First-principles data

[MGGAC] N2 Se2 Sr5 (C2/m), at 8 GPa: calculated band gap = 1.60 eV